Calculated properties

- FeCo2Ni2 intermetallic in P4/m, 1 + 1 superlattice: PBEsol formation energy -0.01 eV per atom